Relaxed structures from a DFT study of these cases:
- an As dangling bond (backed by one As, one Ga and one In) with added SH near the interface of Al2O3 on As-terminated In0.5Ga0.5As(001)
- an As dangling bond (backed by one As, one Ga and one In) near the interface of Al2O3 on As-terminated In0.5Ga0.5As(001)

They can include metastable forms and reference structures, such as a clean host or a free molecule. Learned potentials proposed many of the starting structures, and made any amorphous part.

A periodic cell (Al58As56Ga24H4In24O81S, charge +1, net moment 1 μB), relaxed in r2SCAN:
248
Lattice="11.849 0 0 0 11.7451 0 -0.5169 -0.4714 31.2563" pbc="T T T"
As 0.919 0.76 0.238
As 7.947 2.086 0.239
As 4.132 4.687 0.188
As 10.636 4.832 0.335
As 0.646 6.508 0.339
As 8.147 7.728 0.254
H 5.219 5.732 0.392
As 9.601 9.711 0.619
As 4.019 9.978 0.671
In 11.784 2.799 1.552
Ga 8.537 0.021 1.727
In 5.738 2.977 1.666
In 5.979 8.626 1.692
Ga 2.61 11.687 1.745
Ga 2.55 5.703 1.795
Ga 9.043 5.934 1.845
In 11.696 8.58 1.807
As 4.144 1.403 3.079
As 10.083 1.415 3.086
As 7.401 4.449 3.082
As 4.102 7.229 3.072
As 1.4 10.118 3.233
As 1.404 4.154 3.277
As 7.321 10.22 3.262
As 10.161 7.308 3.488
Ga 8.694 2.86 4.562
In 5.718 5.786 4.614
In 11.606 11.645 4.618
In 5.668 -0.06 4.661
Ga 2.85 2.807 4.692
Ga 2.81 8.682 4.653
In 11.721 5.673 4.771
Ga 8.708 8.781 4.781
As 1.43 1.321 6.085
As 7.337 1.397 6.061
As 10.024 4.25 6.136
As 4.188 4.289 6.129
As 1.468 7.219 6.133
As 7.288 7.263 6.118
As 4.127 10.168 6.123
As 10.088 10.217 6.19
Ga 8.688 -0.059 7.576
In 5.771 2.818 7.61
In 11.676 2.789 7.572
Ga 2.802 5.75 7.582
Ga 8.663 5.769 7.568
In 5.725 8.721 7.628
In 11.691 8.682 7.607
Ga 2.758 11.613 7.597
As 4.148 1.335 9.044
As 10.063 1.352 9.044
As 1.409 4.301 9.015
As 4.135 7.205 9.048
As 10.042 7.222 9.035
As 7.344 10.21 9.042
As 7.329 4.318 9.07
As 1.418 10.154 9.079
In 11.647 -0.122 10.525
Ga 2.775 2.832 10.468
Ga 8.717 2.836 10.491
In 11.614 5.718 10.506
Ga 2.769 8.641 10.52
Ga 8.694 8.723 10.509
In 5.759 -0.103 10.558
In 5.693 5.75 10.554
As 1.379 1.423 11.922
As 4.187 10.076 11.94
As 7.36 1.426 11.987
As 4.117 4.237 12.008
As 10.07 4.218 12.009
As 1.355 7.18 11.962
As 7.313 7.238 11.953
As 10.061 10.173 12.003
Ga 2.795 -0.107 13.214
Ga 8.749 -0.009 13.446
Ga 2.657 5.66 13.425
Ga 8.641 5.71 13.362
In 5.782 2.853 13.532
In -0.211 8.656 13.465
In 5.762 8.653 13.532
In -0.177 2.793 13.563
As 1.409 10.315 14.697
As 4.118 1.258 14.75
As 4.033 7.089 14.834
As 9.943 7.133 14.829
As 7.393 10.282 14.846
As 7.301 4.428 15.031
As 10.11 1.35 15.108
As 1.386 4.231 15.102
Ga 2.885 8.898 16.04
In 5.61 -0.189 16.324
Ga 8.741 8.777 16.264
Ga 2.766 2.502 16.398
Ga 8.666 2.921 16.444
In 11.46 5.7 16.427
In -0.089 -0.219 16.567
In 5.487 5.713 16.566
As 0.732 7.976 17.18
As 6.553 7.968 17.492
H 8.411 0.307 17.714
As 4.526 3.504 17.746
As 2.112 0.556 17.781
As 7.303 1.343 17.756
As 10.647 9.437 17.8
As 4.613 9.586 17.752
As 9.953 4.476 18.241
H 2.746 8.387 19.035
S 1.544 7.795 19.266
Al 2.969 3.958 19.438
O 9.595 -0.293 19.727
O 1.347 4.6 19.745
O 6.846 5.912 19.821
Al -0.199 3.694 19.861
Al 6.889 7.845 19.906
O -0.021 1.908 19.97
Al 8.604 5.711 19.963
Al 1.562 1.016 20.096
Al 7.448 1.73 20.192
O 6.9 9.618 20.189
O 4.522 0.331 20.322
O 8.76 7.486 20.392
Al 10.379 1.007 20.491
O 9.122 2.303 20.509
O 3.782 5.19 20.516
Al 8.319 10.644 20.523
Al 4.486 1.952 20.749
O 2.733 2.481 20.656
O 6.08 2.786 20.692
Al 5.633 10.829 20.702
Al 5.432 5.756 20.87
O 7.134 0.16 20.982
Al 2.054 5.92 20.952
O 5.436 7.522 21.114
O 1.173 -0.153 21.323
O 11.118 3.842 21.588
O 8.713 4.942 21.584
O 0.324 6.408 21.664
O 2.657 7.466 21.664
Al 9.852 8.223 21.667
O 9.115 9.847 21.885
Al 9.32 3.307 21.998
O -0.324 8.883 21.955
Al 4.167 8.291 22.12
O 4.721 10.026 22.064
O 10.496 0.706 22.268
Al 6.162 3.329 22.447
O 1.963 4.76 22.429
O 6.215 5.13 22.395
Al 0.663 10.38 22.421
O 4.402 2.643 22.492
Al 1.05 7.809 22.546
O 7.772 2.541 22.626
Al 0.18 4.962 22.627
Al 2.691 3.203 22.669
Al 7.908 5.887 22.908
O 9.269 7.14 22.979
O 1.886 9.372 23.174
Al 9.743 10.832 23.219
Al 11.406 1.819 23.329
O 1.233 2.422 23.292
Al 4.776 10.968 23.619
O 10.071 2.953 23.662
O 5.88 0.733 23.754
O 4.128 7.729 23.83
O 11.412 10.768 23.857
O 8.467 0.004 23.999
Al 7.471 1.462 23.994
O 3.521 0.508 24.133
O 1.211 7.229 24.242
O 6.101 3.149 24.303
O 11.439 5.111 24.327
O 7.101 7.048 24.252
Al 4.622 1.944 24.414
O 8.308 4.836 24.367
O 6.124 9.992 24.393
O 9.056 9.426 24.541
O 3.218 3.319 24.599
Al 8.819 7.702 24.612
Al 2.576 8.529 24.656
Al 9.943 4.255 24.872
Al 5.43 7.188 24.854
O 3.757 9.967 24.911
O -0.03 1.441 25.039
Al 7.712 10.44 24.961
Al 6.687 4.61 25.102
Al 1.537 2.435 25.177
O 5.143 5.478 25.305
Al -0.113 -0.255 25.424
Al 0.841 5.899 25.432
Al 3.007 -0.286 25.694
O 7.905 1.653 25.791
Al 3.632 4.612 25.808
O 9.607 6.956 25.938
O 2.542 5.925 26.012
Al 5.316 9.864 26.02
O 1.352 10.756 26.005
O 1.022 3.803 26.191
O 2.444 1.339 26.271
O 4.939 1.958 26.25
O 9.87 3.441 26.436
O 5.363 8.108 26.375
O 2.236 8.446 26.425
O 10.326 0.034 26.498
Al 9.53 1.659 26.592
O 7.105 10.309 26.605
Al 6.56 2.305 26.743
O 6.838 4.064 26.746
O 4.406 11.128 26.915
O 0.308 6.606 27.064
Al 10.59 7.55 27.222
O 11.159 9.231 27.289
O 3.533 3.836 27.449
Al 1.142 9.564 27.412
Al 3.519 2.022 27.52
Al 2.214 6.975 27.529
Al 1.146 3.663 27.959
Al 10.613 10.809 27.997
Al 5.25 7.62 28.094
Al 9.715 3.706 28.289
Al 6.779 4.811 28.34
O 3.879 6.534 28.318
Al 7.668 10.041 28.266
O 9.389 1.932 28.37
O 6.896 2.001 28.414
O 6.612 6.547 28.433
O 8.334 8.475 28.373
O 0.442 11.11 28.431
O 1.839 2.123 28.598
O -0.468 4.138 28.612
O 8.481 4.896 28.75
O 1.759 5.263 28.7
O 9.043 11.115 28.731
Al 4.747 11.228 28.672
O 10.288 6.789 28.809
O 1.77 8.417 28.764
O 4.704 9.149 28.828
O 4.44 1.336 28.917
Al 3.654 4.868 28.976
O 6.533 11.178 29.045
Al -0.041 5.819 29.113
Al 8.424 6.856 29.058
Al 8.016 0.819 29.207
O 5.442 4.081 29.218
O 2.952 11.027 29.187
Al 1.54 0.468 29.356
Al 3.069 9.274 29.602
Al 5.679 2.34 29.694
H 9.471 9.435 30.436

A periodic cell (Al58As56Ga24H4In24O81S, charge +2), relaxed in r2SCAN:
248
Lattice="11.849 0 0 0 11.7451 0 -0.5169 -0.4714 31.2563" pbc="T T T"
As 7.949 2.108 0.225
As 4.116 4.717 0.178
As 0.581 6.533 0.242
As 8.284 7.771 0.195
As 0.921 0.73 0.281
As 10.613 4.826 0.3
H 5.202 5.762 0.383
As 9.692 9.787 0.591
As 3.746 9.53 0.933
In 6.207 8.874 1.407
In 11.817 2.834 1.543
In 5.688 2.985 1.604
Ga 8.574 0.092 1.712
Ga 2.458 5.779 1.667
Ga 9.073 5.956 1.829
In 11.724 8.597 1.79
Ga 2.557 11.634 1.841
As 3.863 7.627 2.642
As 4.136 1.406 3.046
As 7.372 4.487 2.99
As 10.068 1.522 3.074
As 1.419 4.242 3.236
As 7.355 10.299 3.239
As 1.249 10.21 3.32
As 10.168 7.342 3.467
In 5.665 -0.017 4.647
Ga 2.847 2.861 4.627
Ga 8.663 2.933 4.561
Ga 2.716 8.779 4.628
In 11.523 0.052 4.682
In 5.884 5.825 4.653
Ga 8.745 8.851 4.744
In 11.718 5.712 4.764
As 7.316 1.457 6.043
As 4.167 4.41 6.033
As 1.436 1.419 6.075
As 10.007 4.308 6.125
As 1.456 7.271 6.114
As 7.317 7.391 6.129
As 4.105 10.215 6.085
As 10.062 10.287 6.203
Ga 2.756 -0.066 7.574
Ga 8.656 0.004 7.588
In 5.757 2.917 7.567
In 11.664 2.858 7.581
Ga 2.793 5.827 7.574
Ga 8.672 5.827 7.58
In 11.691 8.75 7.597
In 5.689 8.803 7.635
As 4.142 1.418 9.002
As 10.055 1.405 9.035
As 1.408 4.369 9.002
As 4.132 7.257 9.044
As 10.043 7.291 9.026
As 7.321 10.272 9.046
As 7.319 4.38 9.055
As 1.419 10.223 9.06
In 11.64 -0.071 10.524
Ga 2.767 2.888 10.46
Ga 8.708 2.887 10.486
In 11.61 5.779 10.507
Ga 2.761 8.701 10.512
Ga 8.682 8.78 10.511
In 5.741 -0.024 10.551
In 5.687 5.802 10.56
As 1.376 1.471 11.911
As 7.311 7.285 11.949
As 4.182 10.134 11.923
As 7.355 1.478 11.982
As 4.112 4.281 12.002
As 10.066 4.268 11.995
As 1.353 7.237 11.955
As 10.058 10.219 11.998
Ga 2.785 -0.066 13.21
Ga 8.742 0.031 13.446
Ga 2.651 5.706 13.42
Ga 8.637 5.751 13.363
In 5.775 2.895 13.538
In -0.219 8.698 13.471
In 5.755 8.703 13.525
In -0.184 2.837 13.557
As 4.115 1.289 14.744
As 1.41 10.349 14.697
As 4.033 7.131 14.824
As 9.941 7.166 14.831
As 7.39 10.317 14.844
As 7.302 4.462 15.03
As 10.11 1.384 15.099
As 1.383 4.272 15.091
Ga 2.883 8.928 16.047
In 5.601 -0.161 16.327
Ga 8.738 8.809 16.268
Ga 2.764 2.539 16.389
Ga 8.667 2.947 16.446
In 11.459 5.73 16.431
In -0.092 -0.19 16.565
In 5.479 5.744 16.558
As 0.738 8 17.186
As 6.554 7.987 17.494
H 8.412 0.323 17.7
As 7.304 1.361 17.75
As 4.529 3.53 17.729
As 2.114 0.585 17.77
As 10.651 9.465 17.803
As 4.618 9.608 17.757
As 9.966 4.474 18.239
H 2.744 8.391 19.051
S 1.546 7.79 19.273
Al 2.977 3.939 19.441
O 9.583 11.434 19.727
O 1.353 4.579 19.755
O 6.847 5.894 19.821
Al -0.194 3.673 19.863
Al 6.89 7.823 19.911
O -0.022 1.885 19.975
Al 8.606 5.692 19.965
Al 1.564 0.996 20.098
Al 7.444 1.712 20.19
O 6.896 9.593 20.203
O 4.505 0.299 20.333
O 8.764 7.466 20.388
Al 10.374 0.985 20.49
O 9.12 2.283 20.511
O 3.785 5.163 20.53
Al 8.312 10.623 20.528
O 2.739 2.461 20.666
O 6.069 2.761 20.699
Al 5.624 10.8 20.705
Al 4.484 1.915 20.772
Al 5.436 5.729 20.875
O 7.124 0.141 20.975
Al 2.06 5.892 20.967
O 5.439 7.494 21.125
O 1.178 -0.179 21.322
O 11.12 3.817 21.59
O 8.711 4.918 21.585
O 0.33 6.378 21.679
O 2.659 7.437 21.681
Al 9.85 8.199 21.667
O 9.115 9.823 21.887
Al 9.321 3.285 21.999
O -0.322 8.853 21.96
Al 4.171 8.258 22.136
O 4.721 9.994 22.076
O 10.496 0.676 22.268
O 1.968 4.73 22.445
O 6.215 5.101 22.404
Al 0.669 10.351 22.419
O 4.403 2.602 22.51
Al 6.159 3.301 22.456
O 7.771 2.518 22.629
Al 0.185 4.928 22.635
Al 1.049 7.781 22.558
Al 2.692 3.169 22.672
Al 7.905 5.856 22.913
O 9.255 7.118 22.977
O 1.887 9.345 23.187
Al 9.75 10.812 23.211
Al 11.408 1.788 23.328
O 1.237 2.387 23.298
Al 4.779 10.931 23.628
O 10.074 2.924 23.661
O 5.886 0.695 23.758
O 4.13 7.701 23.852
O 11.414 10.733 23.856
O 8.469 -0.03 23.996
Al 7.478 1.428 23.988
O 3.523 0.465 24.151
O 6.099 3.115 24.318
O -0.4 5.073 24.34
O 7.099 7.013 24.279
O 1.204 7.208 24.263
Al 4.624 1.901 24.417
O 8.308 4.804 24.372
O 6.119 9.951 24.413
O 3.222 3.273 24.614
Al 8.817 7.675 24.612
O 9.052 9.396 24.561
Al 2.577 8.499 24.666
Al 9.944 4.224 24.873
Al 5.431 7.165 24.884
O 3.762 9.936 24.933
O -0.03 1.399 25.037
Al 7.709 10.414 24.964
Al 6.685 4.582 25.108
Al 1.541 2.39 25.184
O 5.141 5.451 25.326
Al -0.105 -0.298 25.422
Al 0.837 5.872 25.441
Al 3 -0.332 25.712
O 7.928 1.62 25.782
Al 3.633 4.568 25.813
O 9.636 6.918 25.915
O 2.534 5.875 26.021
Al 5.31 9.842 26.044
O 1.35 10.703 26.018
O 1.027 3.739 26.216
O 2.439 1.289 26.287
O 4.949 1.869 26.255
O 9.876 3.409 26.436
O 5.368 8.088 26.416
O 2.249 8.397 26.441
O 10.362 0.005 26.527
Al 9.55 1.625 26.587
O 7.092 10.329 26.615
Al 6.57 2.253 26.723
O 6.829 4.017 26.751
O 4.341 11.027 27.005
O 0.308 6.565 27.103
Al 10.575 7.544 27.212
O 11.182 9.205 27.313
O 3.556 3.771 27.447
Al 1.165 9.51 27.432
Al 3.537 1.956 27.523
Al 2.244 6.925 27.535
Al 1.154 3.586 27.979
Al 10.659 10.789 28.023
Al 5.256 7.575 28.127
Al 9.723 3.673 28.279
Al 6.78 4.763 28.343
O 3.896 6.472 28.315
O 8.351 8.439 28.301
Al 7.687 10.013 28.256
O 6.9 1.919 28.39
O 9.399 1.899 28.371
O 6.619 6.502 28.455
O 0.508 11.049 28.474
O 1.864 2.053 28.637
O -0.46 4.094 28.612
O 8.485 4.857 28.736
O 1.777 5.198 28.691
O 9.066 11.082 28.738
O 10.274 6.752 28.776
O 1.794 8.357 28.786
Al 4.745 11.139 28.754
O 4.438 1.262 28.934
Al 3.66 4.807 28.965
Al -0.027 5.804 29
Al 8.433 6.824 29.004
O 4.707 9.051 28.959
O 6.541 11.097 29.092
Al 8.047 0.79 29.203
O 5.453 4.016 29.224
Al 1.592 0.402 29.43
O 3.013 10.926 29.446
Al 5.693 2.273 29.665
Al 3.073 9.138 29.722
H 9.582 9.496 30.413

A periodic cell (Al58As56Ga24H4In24O81S), relaxed in r2SCAN:
248
Lattice="11.849 0 0 0 11.7451 0 -0.5169 -0.4714 31.2563" pbc="T T T"
As 0.911 0.735 0.223
As 4.135 4.702 0.213
As 7.956 2.083 0.255
As 8.106 7.733 0.255
As 10.632 4.82 0.391
H 5.243 5.722 0.424
As 0.654 6.488 0.491
As 9.588 9.693 0.641
As 3.456 9.352 0.652
In 11.786 2.75 1.564
In 5.781 8.712 1.558
Ga 2.63 11.468 1.604
Ga 8.515 -0.003 1.746
In 5.71 2.926 1.687
Ga 8.99 5.926 1.848
Ga 2.606 5.706 1.899
In 11.677 8.596 1.879
As 4.087 1.296 3.005
As 10.071 1.377 3.108
As 7.372 4.409 3.103
As 4.168 7.181 3.175
As 7.24 10.167 3.205
As 1.403 4.105 3.292
As 1.371 10.126 3.292
As 10.117 7.271 3.504
Ga 8.67 2.821 4.563
In 5.633 11.652 4.629
Ga 2.831 2.712 4.667
In 5.696 5.703 4.68
Ga 2.784 8.634 4.656
In 11.566 11.603 4.664
In 11.698 5.629 4.765
Ga 8.633 8.735 4.756
As 1.403 1.279 6.111
As 7.299 1.353 6.057
As 4.151 4.19 6.149
As 9.999 4.215 6.142
As 1.431 7.179 6.14
As 7.264 7.213 6.147
As 4.094 10.146 6.123
As 10.016 10.162 6.191
Ga 8.637 -0.104 7.572
In 5.746 2.756 7.63
In 11.649 2.756 7.573
Ga 2.771 5.697 7.566
Ga 8.648 5.733 7.583
In 11.642 8.635 7.601
In 5.679 8.687 7.612
Ga 2.734 11.575 7.614
As 10.03 1.308 9.032
As 1.378 4.269 9.016
As 4.102 7.161 9.037
As 7.286 10.17 9.042
As 4.118 1.296 9.08
As 7.306 4.274 9.08
As 10.012 7.182 9.063
As 1.381 10.104 9.082
Ga 2.752 2.828 10.474
Ga 8.699 2.787 10.489
In 5.673 5.727 10.545
In 11.593 5.669 10.515
Ga 2.743 8.597 10.517
Ga 8.627 8.683 10.5
In 11.602 11.575 10.515
In 5.723 -0.151 10.579
As 1.342 1.399 11.886
As 7.338 1.384 11.99
As 4.09 4.249 12.024
As 10.045 4.171 12.019
As 1.339 7.132 11.967
As 7.268 7.207 11.981
As 4.157 10.025 11.962
As 9.974 10.147 11.979
Ga 2.757 -0.116 13.174
Ga 8.602 5.656 13.365
In 11.532 8.581 13.375
Ga 8.674 -0.068 13.48
In 5.775 2.853 13.499
Ga 2.678 5.694 13.481
In -0.191 2.738 13.557
In 5.736 8.629 13.593
As 1.247 10.303 14.539
As 4.179 1.18 14.682
As 9.935 7.059 14.821
As 7.434 10.175 14.946
As 7.276 4.387 15.039
As 4.002 7.138 14.957
As 10.081 1.317 15.123
As 1.408 4.154 15.085
Ga 2.709 9.001 15.947
Ga 2.908 2.475 16.293
In 5.612 11.451 16.346
In 11.459 5.602 16.376
Ga 8.738 8.543 16.419
Ga 8.641 2.885 16.463
In -0.201 11.356 16.481
In 5.581 5.767 16.65
As 0.71 7.89 17.105
As 6.561 8.043 17.473
H 8.416 0.284 17.739
As 2.019 0.514 17.721
As 4.568 3.504 17.721
As 7.289 1.301 17.784
As 3.674 10.372 17.773
As 10.699 9.317 17.9
As 9.969 4.45 18.247
S 2.086 7.234 18.79
H 2.681 8.43 19.032
Al 3.022 3.945 19.423
O 9.656 -0.289 19.722
O 1.388 4.559 19.746
O 6.876 5.908 19.832
Al 6.916 7.861 19.849
O 0.034 1.892 19.906
Al -0.163 3.682 19.85
Al 8.632 5.727 19.954
Al 1.62 1.006 20.085
Al 7.485 1.734 20.212
O 6.929 9.647 20.18
O 4.611 0.334 20.355
O 8.795 7.495 20.394
Al 10.428 1.016 20.488
O 9.164 2.307 20.521
O 2.787 2.418 20.499
O 3.829 5.157 20.532
Al 8.376 10.645 20.508
O 6.109 2.781 20.714
Al 4.509 1.957 20.764
Al 5.727 10.861 20.786
Al 5.464 5.773 20.871
Al 2.094 5.93 20.909
O 7.225 0.169 21.036
O 5.455 7.543 21.081
O 1.212 -0.145 21.306
O 11.171 3.822 21.586
O 8.762 4.959 21.585
O 0.362 6.423 21.598
O 2.684 7.509 21.578
Al 9.892 8.225 21.654
O -0.273 8.902 21.885
O 9.159 9.851 21.879
Al 9.353 3.321 22.005
Al 4.191 8.312 22.09
O 4.774 10.041 22.089
O 10.558 0.732 22.266
O 1.998 4.81 22.433
O 6.249 5.149 22.399
Al 0.682 10.4 22.408
O 4.388 2.693 22.481
Al 6.181 3.35 22.455
Al 1.103 7.842 22.458
O 7.803 2.572 22.64
Al 0.208 4.995 22.595
Al 2.744 3.31 22.841
Al 7.943 5.904 22.906
O 9.312 7.158 22.987
O 1.941 9.409 23.116
Al 9.757 10.828 23.227
Al 11.446 1.862 23.324
O 1.276 2.47 23.329
Al 4.803 10.992 23.638
O 5.903 0.769 23.734
O 10.106 2.984 23.67
O 4.154 7.741 23.797
O 11.425 10.738 23.844
O 8.5 0.025 24.009
Al 7.5 1.481 23.998
O 1.252 7.28 24.149
O 3.554 0.535 24.154
O 7.122 7.072 24.237
O 6.112 3.176 24.303
O -0.379 5.149 24.299
Al 4.659 1.959 24.449
O 8.333 4.857 24.374
O 6.16 10.042 24.415
O 9.077 9.442 24.535
O 3.257 3.348 24.645
Al 8.84 7.716 24.62
Al 2.607 8.565 24.611
Al 5.448 7.204 24.841
Al 9.978 4.289 24.885
O 3.79 9.987 24.899
O -0.007 1.413 25.012
Al 7.75 10.464 24.99
Al 6.71 4.628 25.113
Al 1.532 2.411 25.231
O 5.164 5.5 25.314
Al -0.112 -0.274 25.413
Al 0.847 6.023 25.352
Al 3.035 -0.279 25.706
O 7.911 1.667 25.799
Al 3.655 4.643 25.853
O 2.52 5.916 25.975
O 9.599 6.968 25.96
Al 5.348 9.875 26.034
O 1.374 10.76 25.967
O 1 3.735 26.24
O 2.473 1.332 26.299
O 4.959 1.988 26.272
O 9.883 3.457 26.441
O 5.378 8.117 26.363
O 2.262 8.453 26.364
O 10.334 0.044 26.491
Al 9.54 1.671 26.6
O 7.144 10.293 26.627
Al 6.579 2.323 26.775
O 6.854 4.083 26.759
O 0.324 6.687 26.929
O 4.437 11.14 26.915
Al 10.62 7.544 27.24
O 11.164 9.248 27.273
Al 1.155 9.564 27.369
O 3.533 3.863 27.48
Al 2.17 6.989 27.502
Al 3.521 2.044 27.56
Al 1.13 3.676 27.989
Al 10.638 10.821 28.001
Al 5.235 7.631 28.089
Al 9.716 3.714 28.299
O 3.862 6.537 28.28
Al 7.706 10.03 28.292
O 9.394 1.94 28.371
O 6.914 2.015 28.439
Al 6.782 4.845 28.352
O 6.613 6.578 28.435
O 8.404 8.472 28.391
O 0.476 11.13 28.39
O 1.861 2.141 28.627
O -0.475 4.118 28.678
O 1.71 5.303 28.718
O 1.776 8.445 28.692
O 9.069 11.123 28.741
Al 4.764 11.227 28.683
O 8.491 4.917 28.757
O 10.355 6.77 28.837
O 4.714 9.17 28.814
O 4.467 1.349 28.927
Al 3.644 4.9 29.005
O 6.559 11.176 29.05
Al 8.457 6.863 29.1
Al 8.024 0.815 29.228
O 5.453 4.103 29.23
O 2.982 11.047 29.204
Al -0.066 5.75 29.338
Al 1.556 0.468 29.364
Al 3.064 9.282 29.608
Al 5.692 2.362 29.719
H 9.501 9.424 30.47

A periodic cell (Al58As56Ga24H4In24O81S), relaxed in r2SCAN:
248
Lattice="11.849 0 0 0 11.7451 0 -0.5169 -0.4714 31.2563" pbc="T T T"
As 0.928 0.746 0.231
As 7.951 2.085 0.248
As 4.141 4.697 0.209
As 8.119 7.739 0.255
As 10.647 4.83 0.378
H 5.248 5.722 0.408
As 0.668 6.499 0.46
As 9.604 9.7 0.634
As 3.48 9.372 0.658
In 11.801 2.766 1.559
In 5.805 8.718 1.553
Ga 2.653 11.486 1.608
Ga 8.529 0.006 1.738
In 5.725 2.941 1.686
Ga 9.012 5.936 1.845
Ga 2.616 5.718 1.884
In 11.703 8.605 1.862
As 4.111 1.309 3.011
As 10.089 1.388 3.099
As 7.395 4.419 3.102
As 4.188 7.187 3.163
As 7.263 10.175 3.201
As 1.421 4.119 3.286
As 1.395 10.134 3.289
As 10.146 7.285 3.495
Ga 8.695 2.832 4.56
Ga 2.815 8.641 4.649
In 5.663 11.663 4.629
Ga 2.853 2.729 4.663
In 5.719 5.719 4.676
Ga 8.662 8.749 4.75
In 11.591 11.62 4.654
In 11.723 5.645 4.762
As 1.428 1.293 6.108
As 7.331 1.362 6.059
As 4.177 4.203 6.147
As 10.028 4.227 6.139
As 1.464 7.188 6.139
As 7.293 7.228 6.142
As 4.133 10.147 6.12
As 10.047 10.178 6.184
Ga 8.677 -0.087 7.574
In 5.774 2.769 7.623
In 11.68 2.775 7.575
Ga 2.801 5.706 7.571
Ga 8.678 5.748 7.576
In 5.724 8.701 7.623
In 11.679 8.655 7.589
Ga 2.769 11.582 7.597
As 10.065 1.327 9.041
As 1.413 4.277 9.029
As 4.136 7.173 9.04
As 10.053 7.198 9.05
As 4.153 1.297 9.066
As 7.336 4.288 9.071
As 1.419 10.12 9.072
As 7.343 10.183 9.055
In 11.659 -0.143 10.511
Ga 2.786 2.811 10.47
Ga 8.727 2.813 10.489
In 5.703 5.73 10.544
In 11.626 5.698 10.515
Ga 2.776 8.613 10.512
Ga 8.703 8.703 10.509
In 5.768 -0.133 10.571
As 1.387 1.401 11.92
As 4.192 10.049 11.948
As 7.374 1.404 11.993
As 4.129 4.222 12.011
As 10.079 4.198 12.015
As 1.369 7.159 11.972
As 7.321 7.217 11.954
As 10.079 10.156 12.001
Ga 2.809 -0.118 13.211
Ga 8.773 -0.027 13.443
Ga 2.676 5.645 13.432
Ga 8.652 5.696 13.362
In 5.798 2.84 13.528
In -0.19 8.649 13.463
In 5.781 8.638 13.534
In -0.164 2.772 13.56
As 4.141 1.243 14.749
As 1.432 10.305 14.699
As 4.053 7.08 14.84
As 9.963 7.12 14.829
As 7.427 10.265 14.846
As 7.316 4.413 15.033
As 10.127 1.334 15.116
As 1.4 4.21 15.102
Ga 2.901 8.886 16.051
In 5.631 -0.217 16.316
Ga 8.763 8.753 16.273
Ga 2.79 2.49 16.395
Ga 8.677 2.905 16.445
In 11.468 5.671 16.424
In -0.057 -0.227 16.565
In 5.511 5.709 16.564
As 0.755 7.94 17.157
As 6.575 7.97 17.491
H 8.421 0.304 17.729
As 4.538 3.506 17.749
As 2.134 0.55 17.787
As 7.309 1.337 17.758
As 10.695 9.416 17.808
As 4.635 9.588 17.764
As 9.953 4.473 18.246
S 1.77 7.832 19.178
Al 2.977 3.955 19.438
O 1.354 4.604 19.733
O 9.618 11.443 19.734
O 6.854 5.915 19.823
Al -0.194 3.699 19.856
Al 6.895 7.848 19.903
H 0.702 8.281 19.865
O -0.014 1.913 19.965
Al 8.612 5.714 19.969
Al 1.571 1.024 20.092
Al 7.451 1.736 20.192
O 6.915 9.619 20.192
O 4.532 0.344 20.325
O 8.768 7.489 20.398
Al 10.389 1.01 20.496
O 9.128 2.302 20.514
O 3.785 5.201 20.508
Al 8.33 10.648 20.526
O 2.738 2.485 20.647
O 6.088 2.793 20.696
Al 5.637 10.83 20.687
Al 4.491 1.962 20.756
Al 5.437 5.762 20.868
Al 2.055 5.929 20.935
O 7.143 0.162 20.975
O 5.437 7.528 21.102
O 1.172 -0.147 21.314
O 11.123 3.848 21.581
O 8.721 4.95 21.592
O 0.324 6.419 21.645
O 2.647 7.48 21.652
Al 9.852 8.226 21.674
O -0.302 8.889 21.905
O 9.126 9.853 21.891
Al 9.325 3.312 22.003
Al 4.166 8.303 22.1
O 4.729 10.035 22.057
O 10.505 0.716 22.274
O 1.966 4.775 22.417
O 6.221 5.139 22.392
Al 0.663 10.395 22.423
O 4.404 2.665 22.49
Al 6.168 3.339 22.451
Al 1.06 7.816 22.54
O 7.779 2.549 22.631
Al 0.182 4.974 22.615
Al 2.699 3.227 22.694
Al 7.914 5.896 22.917
O 9.282 7.15 22.992
O 1.889 9.386 23.161
Al 9.737 10.838 23.232
Al 11.412 1.834 23.332
O 1.236 2.443 23.295
Al 4.785 10.981 23.615
O 5.881 0.75 23.75
O 10.077 2.966 23.664
O 4.137 7.737 23.809
O 11.407 10.755 23.854
O 8.468 0.018 24.009
Al 7.47 1.478 24.007
O 3.525 0.524 24.128
O 7.104 7.059 24.246
O 1.229 7.235 24.21
O 6.109 3.16 24.303
O 11.443 5.124 24.311
Al 4.626 1.957 24.424
O 8.313 4.844 24.373
O 6.134 10.012 24.394
O 9.057 9.435 24.538
O 3.222 3.333 24.602
Al 8.821 7.71 24.629
Al 2.591 8.541 24.638
Al 5.43 7.191 24.848
Al 9.953 4.267 24.881
O 3.768 9.982 24.893
O -0.019 1.433 25.028
Al 7.718 10.45 24.974
Al 6.695 4.614 25.116
Al 1.536 2.437 25.187
O 5.15 5.482 25.303
Al -0.118 -0.257 25.424
Al 0.85 5.923 25.403
Al 3.014 -0.276 25.69
O 7.894 1.66 25.805
Al 3.638 4.62 25.822
O 2.545 5.927 25.994
O 9.592 6.961 25.961
Al 5.32 9.869 26.021
O 1.359 10.764 25.98
O 1.009 3.797 26.195
O 2.451 1.346 26.272
O 4.936 1.989 26.257
O 9.87 3.445 26.44
O 5.358 8.111 26.366
O 2.252 8.46 26.389
O 10.32 0.042 26.493
Al 9.52 1.663 26.607
O 7.112 10.293 26.613
Al 6.555 2.316 26.769
O 6.842 4.075 26.76
O 4.416 11.144 26.901
O 0.323 6.649 26.968
Al 10.621 7.533 27.233
O 11.156 9.237 27.274
Al 1.145 9.569 27.386
Al 3.505 2.037 27.54
O 3.512 3.854 27.465
Al 2.179 6.993 27.512
Al 1.136 3.683 27.964
Al 10.616 10.809 27.997
Al 5.231 7.632 28.094
Al 9.709 3.712 28.299
O 3.86 6.543 28.302
Al 7.677 10.035 28.279
O 9.38 1.94 28.377
O 6.894 2.01 28.434
Al 6.775 4.838 28.352
O 6.605 6.571 28.435
O 8.369 8.477 28.389
O 0.449 11.125 28.4
O 1.835 2.135 28.598
O 11.374 4.126 28.643
O 1.721 5.287 28.719
O 1.762 8.44 28.709
O 9.046 11.122 28.73
Al 4.745 11.225 28.669
O 8.482 4.912 28.756
O 10.335 6.777 28.832
O 4.703 9.175 28.809
O 4.445 1.347 28.917
Al 3.639 4.893 28.995
O 6.538 11.181 29.041
Al 8.444 6.866 29.092
Al 8.005 0.815 29.223
O 5.437 4.097 29.218
O 2.96 11.042 29.187
Al -0.063 5.764 29.293
Al 1.539 0.469 29.355
Al 3.056 9.282 29.611
Al 5.671 2.356 29.712
H 9.506 9.428 30.459
